Computed values

Task: estimate the PBEsol result for HfB in Cmcm.
Answer: logarithmic mean energy of the phonons that couple 24.6 meV, London penetration depth without defects 46 nm, coherence length without defects 3130 nm and product of λ and the phonons' mean square energy 484 meV²